AlZn$_2$Ti$_3$ (space group No. 123) by r2SCAN -> ρ(300 K) 30.1 micro-ohm cm
Zr$_2$BTe (space group No. 194) by r2SCAN -> ρ(300 K) 36.8 micro-ohm cm